Relaxed structures from a DFT study of interstitial O near the interface of amorphous HfO2 on amorphous InGa3Zn2O8

They can include metastable forms and reference structures, such as a clean host or a free molecule. Learned potentials proposed many of the starting structures, and made any amorphous part.

A periodic cell (Ga30Hf40In10O161Zn20, charge +1, net moment 1 μB), relaxed in r2SCAN:
261
Lattice="11 0 0 0 11 0 0 0 25.96" pbc="T T T"
O 6.224 8.424 0.003
Ga 0.856 4.844 0.194
O 0.693 1.474 0.493
Ga 1.795 9.302 0.506
O 4.516 5.696 0.74
O 4.27 10.949 0.679
O 0.352 8.189 0.911
O 3.409 8.403 0.899
Zn 4.793 1.854 0.97
In 9.645 2.442 1
O 10.214 5.851 1.006
O 7.711 9.969 1.284
O 1.79 5.69 1.546
Zn 7.279 0.825 1.703
O 7.164 5.834 1.668
Zn 7.051 7.937 1.738
In 9.79 9.771 1.792
O 1.166 10.342 1.923
Zn 5.713 4.549 2.031
Ga 1.613 1.149 2.074
Ga 4.507 9.691 2.071
O 6.209 2.573 2.156
O 0.231 3.709 2.23
O 3.304 1.929 2.289
Ga 0.496 6.809 2.269
O 8.942 7.777 2.318
O 9.402 0.86 2.409
In 3.45 6.654 2.439
O 8.785 3.702 2.473
Ga 8.874 5.58 2.497
O 5.268 8.025 2.812
O 1.042 2.874 2.862
O 5.843 10.973 3.001
O 1.736 7.834 3.186
O 4.368 4.889 3.492
O 3.423 10.066 3.539
Zn 7.513 2.872 3.619
Zn 2.984 3.407 3.554
O 10.567 6.066 3.727
Ga 1.535 9.627 3.717
Zn 4.209 0.843 3.792
O 10.345 9.622 3.937
O 1.244 0.669 4.064
O 8.115 6.007 4.256
In 10.151 0.859 4.405
In 9.125 7.88 4.432
Ga 6.837 10.593 4.482
Ga 5.479 7.863 4.678
O 2.11 4.651 4.815
Ga 0.296 4.764 4.807
O 3.595 7.093 4.831
O 7.128 8.826 4.766
O 8.088 0.944 4.931
O 10.433 3.047 4.978
O 3.62 2.076 5.145
O 6.663 3.49 5.183
Ga 3.824 5.314 5.308
Ga 7.254 5.149 5.576
O 1.655 9.419 5.624
O 5.832 6.339 5.723
O 5.866 0.289 5.92
In 1.916 1.085 6.012
Ga 2.819 8.143 6.124
Zn 5.053 2.857 6.197
O 9.742 7.902 6.429
O 4.644 8.708 6.412
O 10.757 0.319 6.497
Zn 10.984 9.339 6.615
Ga 7.498 1.137 6.742
O 10.903 5.02 6.706
Ga 10.504 3.203 6.803
O 4.203 4.522 6.932
Ga 4.823 10.4 7.122
O 8.103 5.196 7.259
O 3.115 0.037 7.413
O 1.08 2.446 7.377
Zn 5.587 7.212 7.425
O 6.328 2.304 7.585
O 9.095 2.295 7.586
O 2.078 7.437 7.65
Ga 8.934 6.822 7.657
O 8.312 10.752 7.776
Zn 0.897 5.899 8.077
Ga 9.958 0.566 8.212
O 7.334 7.709 8.182
O 0.427 9.87 8.626
O 5.795 10.447 8.646
In 7.7 3.608 8.678
Ga 4.223 4.65 8.843
O 4.541 6.642 8.937
Ga 7.432 9.462 8.872
Ga 2.25 10.355 8.91
O 10.215 6.69 9.026
Zn 1.83 2.639 9.052
Zn 5.492 1.519 9.211
O 3.816 2.844 9.182
Ga 2.813 7.363 9.42
O 2.317 5.444 9.521
O 6.049 4.631 9.602
O 3.462 9.151 9.598
O 2.018 0.767 10.008
O 9.931 0.953 10.037
O 7.202 2.04 10.08
Ga 10.784 8.813 10.054
O 8.985 9.241 10.068
In 6.301 6.641 10.25
O 8.883 4.122 10.436
O 6.447 8.839 10.486
Ga 9.589 5.835 10.596
O 1.285 7.806 10.561
Ga 4.867 9.879 10.713
O 4.889 0.702 10.84
O 1.111 3.133 10.752
Ga 8.333 0.938 11.022
O 8.191 6.849 11.091
Zn 0.543 0.527 11.171
In 3.368 2.005 11.254
Ga 1.816 4.811 11.367
Zn 7.2 3.469 11.546
O 3.534 4.066 11.632
O 10.974 5.339 11.671
Ga 7.998 8.77 11.675
O 0.136 9.642 11.844
O 5.064 6.707 11.906
In 10.253 3.161 12.034
O 7.8 10.635 12.196
O 4.535 9.379 12.424
O 8.311 2.1 12.511
Ga 4.694 5.082 12.55
Ga 1.139 8.039 12.494
O 10.942 1.306 12.829
O 2.108 6.336 12.797
O 2.783 0.935 12.928
O 6.201 4.131 12.958
Zn 5.712 8.074 13.232
O 1.272 3.728 13.323
O 7.617 8.177 13.347
O 10.586 7.428 13.39
Zn 10.353 10.417 13.456
Zn 3.445 10.223 13.653
O 9.692 4.213 13.802
Hf 0.24 5.534 13.861
Hf 7.408 0.806 14.093
Hf 1.539 1.949 14.11
O 2.104 8.628 14.054
O 4.276 5.24 14.387
Zn 8.921 7.434 14.555
O 5.714 2.026 14.694
Hf 3.17 6.939 14.718
O 8.912 10.669 14.738
Hf 5.734 4.018 15.043
O 4.912 7.945 14.985
O 0.532 10.816 15.037
O 8.446 2.132 15.33
O 6.112 10.611 15.26
O 1.644 5.686 15.356
O 3.008 2.444 15.49
O 3.289 10.575 15.544
O 7.324 5.061 15.584
O 10.058 5.958 15.603
O 0.365 2.22 15.75
Hf 9.131 4.085 15.811
Hf 9.928 0.85 16.104
Hf 4.585 0.994 16.105
O 7.932 7.892 16.155
Hf 1.54 9.471 16.161
Hf 6.151 8.869 16.442
O 2.684 7.682 16.602
O 10.977 8.111 16.696
O 5.39 3.943 17.022
O 10.946 4.135 17.057
Hf 0.677 6.215 17.085
Hf 1.812 2.999 17.151
O 10.123 10.384 17.489
O 5.925 1.204 17.601
O 5.462 7.182 17.556
O 8.427 4.273 17.716
Hf 9.121 8.497 17.737
Hf 6.835 5.626 17.804
O 9.5 1.837 17.872
O 3.475 1.876 17.882
O 4.926 9.708 17.939
O 7.484 9.711 17.896
O 2.122 10.099 17.9
O 2.174 4.831 18.011
Hf 3.67 8.074 18.44
O 1.025 1.786 18.554
O 8.225 6.849 18.675
Hf 5.252 2.841 18.793
Hf 10.042 3.651 18.901
O 10.738 5.768 18.91
O 1.638 7.509 18.982
Hf 10.046 0.419 19.245
Hf 6.384 10.94 19.211
Hf 2.65 0.503 19.314
O 6.071 4.756 19.422
O 10.12 8.441 19.539
O 3.82 6.451 19.677
O 6.895 2.091 19.775
Hf 1.764 5.618 19.927
O 4.603 0.935 19.986
O 3.227 9.417 20.095
O 8.338 10.807 20.114
O 0.745 10.793 20.187
O 0.715 3.894 20.321
O 8.847 4.535 20.273
O 9.838 2.084 20.444
O 4.159 3.444 20.423
Hf 9.444 6.513 20.446
Hf 0.952 8.771 20.509
O 6.105 9.746 20.918
O 2.34 1.595 21.135
Hf 4.719 5.321 21.184
Hf 7.581 3.265 21.252
O 0.39 6.789 21.272
O 8.017 7.685 21.304
Hf 0.534 2.276 21.523
O 2.64 5.589 21.752
Hf 8.06 9.63 21.792
Hf 4.34 9.043 21.864
O 10.24 9.435 21.933
Hf 4.187 2.008 21.987
O 6.62 4.905 21.981
O 5.261 7.179 22.019
O 2.254 8.434 22.153
O 6.204 2.135 22.479
O 9.12 5.747 22.493
O 4.205 10.96 22.523
O 8.687 2.801 22.89
O 4.226 3.962 22.899
Hf 7.207 6.687 22.941
O 0.488 3.477 23.109
Hf 1.605 6.759 23.083
O 0.381 0.941 23.252
O 7.125 8.725 23.462
O 8.625 10.771 23.456
Hf 10.624 10.139 23.722
Hf 9.663 4.346 23.812
O 3.156 1.717 24.023
O 0.347 8.211 24.022
O 4.22 8.916 24.021
Hf 7.08 2.2 24.364
O 3.076 6.34 24.408
O 0.264 5.793 24.53
O 5.767 5.953 24.461
Hf 3.912 10.86 24.554
O 6.037 0.325 24.684
Hf 1.266 2.174 24.669
Hf 4.116 4.462 24.787
O 8.406 6.676 24.751
O 8.028 3.932 25.011
O 1.886 10.344 24.972
Hf 7.466 9.952 25.123
Hf 4.604 7.44 25.343
O 5.42 2.994 25.405
Hf 10.144 7.347 25.404
O 9.553 9.421 25.448
O 10.647 3.494 25.481
O 2.304 3.819 25.458
Zn 7.195 5.471 25.774
O 8.182 1.28 25.85

A periodic cell (Ga30Hf40In10O161Zn20, charge +2), relaxed in r2SCAN:
261
Lattice="11 0 0 0 11 0 0 0 25.96" pbc="T T T"
O 6.258 8.406 0.032
Ga 0.877 4.827 0.195
O 0.639 1.322 0.393
Ga 1.806 9.37 0.545
O 4.218 10.934 0.638
Zn 4.625 1.841 0.768
O 4.517 5.782 0.803
O 0.417 8.156 0.878
O 3.414 8.44 0.919
O 10.285 5.84 0.955
In 9.739 2.404 1.084
O 7.77 9.857 1.324
O 6.426 2.378 1.598
Zn 7.382 0.669 1.698
O 1.821 5.529 1.682
O 7.215 5.886 1.678
Zn 7.105 7.953 1.765
In 9.881 9.737 1.809
O 1.119 10.392 1.963
Ga 1.442 1.31 2.127
O 3.209 2.054 2.147
Ga 4.502 9.764 2.083
Zn 5.676 4.888 2.246
Ga 0.488 6.785 2.272
O 0.619 3.038 2.393
O 9.025 7.738 2.376
O 9.352 0.808 2.46
O 8.91 3.716 2.531
Ga 8.913 5.61 2.531
In 3.419 6.812 2.494
Zn 2.633 3.857 2.716
O 6.088 2.987 2.824
O 5.843 0.078 2.944
O 5.231 8.079 2.87
O 1.687 7.876 3.167
O 4.173 4.954 3.451
O 3.414 10.193 3.512
O 10.589 5.8 3.576
Zn 4.127 1.068 3.678
Ga 1.564 9.685 3.746
Ga 0.162 4.069 3.889
Zn 7.948 2.923 3.969
O 10.33 9.612 3.973
O 1.2 0.783 4.072
O 8.152 6.019 4.298
In 10.122 0.722 4.507
In 9.057 7.932 4.512
Ga 6.768 10.672 4.479
O 1.873 4.242 4.607
Ga 5.447 7.917 4.73
O 7.109 8.903 4.697
O 8.059 0.992 4.942
O 3.431 6.928 4.919
O 10.129 2.992 5.001
Ga 3.399 5.086 5.23
O 3.72 1.993 5.257
O 6.748 3.52 5.315
Ga 7.213 5.236 5.628
O 1.644 9.374 5.609
O 5.867 6.452 5.728
O 5.895 0.275 5.978
In 1.94 1.265 6.015
Zn 5.066 2.925 6.2
Ga 2.763 8.07 6.166
O 4.587 8.729 6.355
O 9.748 7.913 6.463
O 10.817 0.337 6.555
Zn 0.03 9.325 6.692
Ga 7.468 1.158 6.785
Ga 10.423 3.411 6.789
O 4.062 4.535 6.87
Ga 4.758 10.422 7.118
O 1.043 2.667 7.288
O 7.931 5.243 7.344
O 10.532 5.157 7.281
O 3.049 0.052 7.406
Zn 5.649 7.261 7.431
O 6.28 2.321 7.631
O 9.066 2.328 7.563
Ga 9.124 6.653 7.652
O 2.023 7.461 7.729
O 8.307 10.776 7.777
Ga 9.93 0.63 8.209
O 7.403 7.688 8.217
Zn 0.931 5.884 8.268
O 5.768 10.452 8.646
In 7.683 3.626 8.698
O 0.392 9.837 8.66
Ga 4.19 4.674 8.809
O 4.546 6.675 8.897
Ga 7.454 9.447 8.855
Ga 2.199 10.352 8.897
Zn 1.755 2.656 9.004
Zn 5.451 1.564 9.219
O 3.769 2.853 9.156
O 10.212 6.911 9.224
Ga 2.852 7.404 9.459
O 5.994 4.631 9.608
O 2.376 5.466 9.583
O 3.465 9.196 9.576
O 1.939 0.788 9.967
O 9.911 1.028 10.034
Ga 10.728 8.702 10.018
O 7.164 2.048 10.103
O 8.952 9.35 10.116
In 6.324 6.654 10.191
O 8.86 4.165 10.452
O 6.432 8.843 10.476
O 1.35 7.845 10.603
Ga 4.883 9.909 10.641
Ga 9.56 5.875 10.689
O 4.83 0.738 10.809
O 1.164 3.151 10.757
Ga 8.317 0.928 11.017
Zn 0.486 0.439 11.142
In 3.271 2.026 11.227
O 8.152 6.873 11.181
Ga 1.854 4.829 11.409
Zn 7.23 3.481 11.572
O 3.558 4.06 11.668
O 10.982 5.319 11.683
Ga 7.969 8.816 11.674
O 0.071 9.601 11.849
O 5.069 6.73 11.872
In 10.284 3.144 12.021
O 7.702 10.675 12.21
O 4.572 9.443 12.392
O 8.346 2.103 12.498
Ga 4.736 5.096 12.531
Ga 1.132 8.044 12.495
O 10.969 1.286 12.809
O 2.107 6.324 12.816
O 2.799 0.928 12.925
O 6.244 4.164 12.975
Zn 5.697 8.085 13.18
O 1.279 3.706 13.333
O 10.584 7.404 13.399
O 7.598 8.245 13.371
Zn 10.357 10.409 13.463
Zn 3.448 10.224 13.637
O 9.7 4.197 13.802
Hf 0.249 5.513 13.872
O 2.118 8.63 14.037
Hf 7.402 0.804 14.09
Hf 1.545 1.923 14.114
O 4.295 5.252 14.373
Zn 8.938 7.459 14.545
O 5.716 2.028 14.69
Hf 3.174 6.929 14.707
O 8.911 10.666 14.732
O 4.919 7.959 14.944
Hf 5.735 4.02 15.04
O 0.53 10.803 15.037
O 8.454 2.131 15.33
O 6.114 10.614 15.261
O 1.658 5.673 15.363
O 3.017 2.436 15.495
O 3.293 10.575 15.53
O 7.325 5.064 15.593
O 10.068 5.95 15.609
O 0.38 2.194 15.763
Hf 9.128 4.082 15.803
Hf 9.927 0.843 16.105
Hf 4.591 0.993 16.103
O 7.949 7.884 16.146
Hf 1.551 9.465 16.154
Hf 6.163 8.863 16.42
O 2.697 7.684 16.588
O 10.986 8.106 16.694
O 5.398 3.934 17.021
O 10.953 4.121 17.053
Hf 0.681 6.205 17.079
Hf 1.819 2.987 17.151
O 5.466 7.176 17.525
O 10.127 10.377 17.496
O 5.937 1.196 17.604
O 8.433 4.264 17.715
Hf 9.133 8.49 17.736
Hf 6.847 5.623 17.79
O 9.505 1.827 17.88
O 3.484 1.867 17.888
O 4.94 9.702 17.925
O 7.491 9.699 17.886
O 2.137 10.093 17.894
O 2.183 4.82 18.013
Hf 3.681 8.074 18.419
O 1.028 1.784 18.569
O 8.234 6.841 18.673
Hf 5.27 2.833 18.787
Hf 10.048 3.639 18.891
O 10.75 5.754 18.906
O 1.651 7.496 18.973
Hf 10.063 0.414 19.247
Hf 6.397 10.925 19.203
Hf 2.657 0.494 19.313
O 6.064 4.766 19.411
O 10.132 8.423 19.541
O 3.842 6.462 19.674
O 6.907 2.082 19.787
Hf 1.779 5.605 19.915
O 4.616 0.918 19.992
O 3.245 9.402 20.083
O 8.353 10.79 20.11
O 0.762 10.777 20.18
O 0.719 3.895 20.331
O 8.844 4.519 20.259
O 4.176 3.426 20.418
Hf 9.463 6.488 20.436
O 9.834 2.079 20.463
Hf 0.967 8.757 20.498
O 6.131 9.718 20.916
O 2.348 1.591 21.138
Hf 4.756 5.306 21.145
Hf 7.628 3.227 21.267
O 0.411 6.774 21.268
O 8.044 7.657 21.316
Hf 0.542 2.282 21.526
O 2.675 5.574 21.741
Hf 4.365 9.005 21.838
Hf 8.089 9.607 21.782
O 10.252 9.443 21.928
Hf 4.207 1.974 21.964
O 6.639 4.866 21.984
O 5.302 7.147 22.018
O 2.28 8.417 22.143
O 6.225 2.107 22.494
O 9.141 5.692 22.48
O 4.214 10.925 22.499
O 8.701 2.779 22.937
O 4.226 3.94 22.883
Hf 7.235 6.643 22.934
O 0.472 3.461 23.134
Hf 1.627 6.745 23.063
O 0.406 0.922 23.234
O 7.19 8.678 23.486
O 8.632 10.763 23.457
Hf 10.65 10.128 23.723
Hf 9.659 4.346 23.868
O 3.161 1.681 24.025
O 0.337 8.18 23.968
O 4.269 8.877 24.001
Hf 7.12 2.136 24.363
O 3.096 6.335 24.421
O 0.317 5.768 24.52
O 5.781 5.934 24.493
Hf 3.897 10.808 24.514
O 6.047 0.283 24.7
Hf 1.266 2.153 24.659
Hf 4.127 4.476 24.743
O 8.462 6.546 24.746
O 1.889 10.27 24.926
O 8.041 3.852 25.079
Hf 7.497 9.921 25.104
O 5.409 2.981 25.321
Hf 10.182 7.327 25.373
Hf 4.62 7.435 25.371
O 10.675 3.481 25.539
O 2.339 3.797 25.486
O 9.575 9.384 25.45
Zn 7.2 5.404 25.793
O 8.227 1.166 25.87

A periodic cell (Ga30Hf40In10O161Zn20), relaxed in r2SCAN:
261
Lattice="11 0 0 0 11 0 0 0 25.96" pbc="T T T"
O 6.254 8.419 0.018
Ga 0.871 4.818 0.207
O 0.65 1.317 0.374
Ga 1.816 9.368 0.543
O 4.201 10.922 0.64
Zn 4.697 1.825 0.794
O 4.519 5.76 0.775
O 10.288 5.831 0.945
O 0.438 8.142 0.861
O 3.415 8.428 0.921
In 9.703 2.394 1.053
O 7.811 9.831 1.311
O 6.48 2.29 1.54
Zn 7.435 0.642 1.747
O 1.819 5.529 1.682
O 7.208 5.885 1.7
Zn 7.103 7.95 1.772
In 9.895 9.727 1.816
O 1.106 10.384 1.954
Ga 1.439 1.307 2.115
O 3.207 2.045 2.13
Ga 4.495 9.766 2.105
Zn 5.672 4.793 2.214
Ga 0.471 6.782 2.274
O 9.402 0.804 2.445
O 0.625 3.039 2.364
O 9.079 7.719 2.389
O 8.918 3.704 2.542
Ga 8.906 5.602 2.548
In 3.416 6.801 2.486
Zn 2.649 3.844 2.715
O 6.036 2.925 2.808
O 5.218 8.067 2.876
O 5.804 0.017 2.974
O 1.673 7.87 3.171
O 4.161 4.976 3.445
O 3.38 10.194 3.512
O 10.595 5.772 3.573
Zn 4.151 1.084 3.661
Ga 1.55 9.685 3.751
Zn 7.791 2.913 3.869
Ga 0.163 4.044 3.87
O 10.33 9.628 3.993
O 1.196 0.787 4.067
O 8.166 6.031 4.317
In 10.114 0.757 4.502
In 9.062 7.942 4.514
Ga 6.753 10.65 4.486
O 1.874 4.218 4.605
Ga 5.435 7.898 4.731
O 7.105 8.884 4.708
O 8.043 0.985 4.925
O 3.425 6.93 4.933
O 10.179 2.97 5.013
Ga 3.394 5.082 5.217
O 3.732 1.996 5.252
O 6.742 3.544 5.321
Ga 7.223 5.24 5.636
O 1.633 9.368 5.617
O 5.87 6.453 5.745
O 5.892 0.27 5.982
In 1.944 1.291 6
Zn 5.074 2.938 6.2
Ga 2.756 8.071 6.173
O 4.579 8.73 6.356
O 9.747 7.922 6.472
O 10.814 0.349 6.558
Zn 0.016 9.347 6.69
Ga 7.462 1.164 6.769
Ga 10.436 3.419 6.786
O 4.045 4.54 6.868
Ga 4.752 10.424 7.119
O 1.049 2.671 7.298
O 10.539 5.165 7.286
O 3.043 0.061 7.4
O 7.937 5.252 7.359
Zn 5.649 7.283 7.437
O 6.288 2.318 7.625
O 9.077 2.341 7.564
Ga 9.124 6.662 7.658
O 2.021 7.463 7.74
O 8.308 10.789 7.781
Ga 9.925 0.652 8.208
O 7.404 7.696 8.229
Zn 0.931 5.89 8.279
O 5.771 10.422 8.632
In 7.675 3.619 8.694
O 0.392 9.844 8.665
Ga 4.19 4.681 8.801
O 4.54 6.681 8.896
Ga 7.444 9.458 8.862
Ga 2.197 10.365 8.894
Zn 1.755 2.675 9.014
Zn 5.46 1.539 9.211
O 3.751 2.88 9.161
O 10.214 6.923 9.227
Ga 2.848 7.414 9.468
O 5.992 4.636 9.604
O 2.369 5.482 9.605
O 3.457 9.204 9.573
O 1.94 0.798 9.97
O 9.915 1.03 10.04
Ga 10.723 8.718 10.024
O 7.181 2.059 10.107
O 8.945 9.358 10.132
In 6.322 6.659 10.191
O 8.865 4.173 10.454
O 6.423 8.848 10.491
O 1.343 7.859 10.613
Ga 9.558 5.883 10.686
Ga 4.862 9.904 10.68
O 4.835 0.725 10.812
O 1.128 3.165 10.759
Ga 8.315 0.936 11.02
Zn 0.491 0.461 11.15
In 3.3 2.018 11.21
O 8.15 6.877 11.178
Ga 1.844 4.826 11.417
Zn 7.226 3.475 11.564
O 3.539 4.044 11.695
O 10.978 5.344 11.693
Ga 7.952 8.817 11.688
O 5.075 6.703 11.869
O 0.08 9.621 11.857
In 10.271 3.154 12.018
O 7.693 10.688 12.216
O 4.504 9.378 12.39
O 8.353 2.106 12.512
Ga 4.738 5.079 12.525
Ga 1.137 8.058 12.501
O 10.973 1.301 12.825
O 2.107 6.337 12.822
O 2.798 0.948 12.923
O 6.24 4.143 12.979
Zn 5.688 8.076 13.193
O 1.278 3.733 13.335
O 10.586 7.426 13.409
O 7.592 8.251 13.38
Zn 10.359 10.417 13.467
Zn 3.453 10.235 13.635
O 9.7 4.209 13.804
Hf 0.242 5.534 13.873
Hf 7.409 0.811 14.086
Hf 1.557 1.953 14.102
O 2.105 8.632 14.061
O 4.293 5.249 14.372
Zn 8.922 7.47 14.534
O 5.722 2.028 14.695
Hf 3.175 6.931 14.705
O 8.912 10.675 14.737
Hf 5.728 4.019 15.041
O 4.913 7.951 14.967
O 0.52 10.79 15.049
O 8.464 2.139 15.336
O 6.116 10.616 15.264
O 1.655 5.678 15.363
O 3.031 2.454 15.493
O 3.292 10.587 15.53
O 7.318 5.067 15.591
O 10.066 5.959 15.614
O 0.401 2.185 15.763
Hf 9.125 4.094 15.802
Hf 9.934 0.847 16.106
Hf 4.598 0.992 16.106
Hf 1.558 9.462 16.149
O 7.945 7.883 16.152
Hf 6.161 8.863 16.42
O 2.696 7.675 16.596
O 10.989 8.111 16.7
O 5.398 3.932 17.023
O 10.952 4.117 17.048
Hf 0.682 6.21 17.079
Hf 1.825 2.987 17.151
O 5.471 7.178 17.541
O 10.114 10.38 17.498
O 5.945 1.196 17.605
O 8.431 4.264 17.713
Hf 9.13 8.489 17.737
Hf 6.844 5.625 17.795
O 9.51 1.828 17.883
O 3.49 1.865 17.886
O 4.937 9.704 17.922
O 7.487 9.695 17.894
O 2.14 10.094 17.891
O 2.182 4.822 18.008
Hf 3.68 8.073 18.425
O 1.035 1.778 18.563
O 8.233 6.838 18.672
Hf 5.276 2.831 18.792
Hf 10.047 3.64 18.892
O 10.744 5.755 18.899
O 1.647 7.5 18.972
Hf 6.401 10.926 19.21
Hf 10.067 0.413 19.251
Hf 2.665 0.492 19.315
O 6.064 4.765 19.411
O 10.128 8.423 19.538
O 3.835 6.457 19.672
O 6.915 2.083 19.786
Hf 1.776 5.612 19.915
O 4.623 0.917 19.986
O 3.248 9.406 20.082
O 8.357 10.792 20.111
O 0.768 10.776 20.176
O 0.72 3.894 20.317
O 8.844 4.515 20.259
O 4.181 3.423 20.416
Hf 9.46 6.484 20.439
O 9.843 2.076 20.464
Hf 0.962 8.757 20.505
O 6.134 9.719 20.917
O 2.354 1.595 21.13
Hf 4.744 5.304 21.157
Hf 7.618 3.229 21.281
O 0.407 6.772 21.26
O 8.038 7.65 21.306
Hf 0.548 2.285 21.527
O 2.659 5.572 21.734
Hf 4.364 9.01 21.848
Hf 8.097 9.599 21.783
O 10.271 9.431 21.913
Hf 4.211 1.985 21.983
O 6.636 4.871 21.982
O 5.297 7.15 22.014
O 2.281 8.413 22.136
O 6.23 2.103 22.491
O 9.141 5.697 22.475
O 4.218 10.93 22.498
O 8.696 2.798 22.942
O 4.222 3.951 22.87
Hf 7.236 6.648 22.942
O 0.465 3.467 23.125
Hf 1.631 6.737 23.067
O 0.412 0.922 23.221
O 8.655 10.738 23.431
O 7.205 8.676 23.486
Hf 10.66 10.123 23.716
Hf 9.652 4.359 23.88
O 3.155 1.679 24.006
O 0.338 8.17 23.951
O 4.269 8.883 23.999
Hf 7.118 2.147 24.392
O 3.101 6.351 24.405
O 0.32 5.762 24.515
O 5.792 5.942 24.483
Hf 3.904 10.814 24.522
O 6.046 0.282 24.701
Hf 1.265 2.159 24.654
Hf 4.131 4.473 24.744
O 8.473 6.527 24.742
O 1.891 10.257 24.916
O 8.046 3.863 25.099
Hf 7.518 9.941 25.122
O 5.389 2.988 25.279
Hf 10.19 7.326 25.37
Hf 4.63 7.438 25.377
O 9.595 9.373 25.429
O 10.674 3.476 25.532
O 2.332 3.804 25.469
O 8.287 1.146 25.776
Zn 7.194 5.415 25.814
